| Compound | Case | Theory | Remark | CBM depth below vacuum [eV] |
|---|---|---|---|---|
| MoSe2 | sheet, on the lattice of MoS2 | PBE | - | 3.78 |
| WMoTe4 | sheet, +2.4% biaxial strain in its plane | HSE06@PBE | - | 3.66 |
| Mo1 Se1 Te1 | 2D sheet, in-plane ε<sub>xx</sub> = ε<sub>yy</sub> = +0.75% | LDA | doubtful | 5.05 |
| Mo1 Se4 W1 | 2D sheet | HSE06@PBE | - | 3.25 |
| S4 Se2 Ti1 Zr2 | 2D sheet | WC | - | 5.50 |
| Bi2 Sb2 Se1 Te5 | 2D sheet | PBEsol | doubtful | 4.52 |
| Br1 Ge1 I1 | 2D sheet | PBE | doubtful | 4.15 |
| Mo1 S4 W1 | 2D sheet, in-plane uniaxial ε = +2%, ⊥ shortest lattice translation, other dimensions kept constant | MS2 | - | 4.48 |
| GeSnS2Se2 | sheet, +2.4% uniaxial strain along a shortest lattice vector, other dimensions held | HSEsol | - | 5.58 |
| As1 P1 Si2 | 2D sheet, in-plane ε<sub>xx</sub> = ε<sub>yy</sub> = -1% | PBE | - | 3.79 |
| WSSe | sheet | WC | doubtful | 3.17 |
| arsenic tritelluride (As<sub>2</sub>Te<sub>3</sub>) | 2D sheet | PBEsol | - | 4.14 |